DFT results

Crystal	Space group	System	Method	Lowest zone-center optical phonon frequency (negative if imaginary) [cm^-1]
cubic Ba2SrWO6	Fm-3m	lattice fixed to that of Ba2CaWO6	HSEsol	-166.7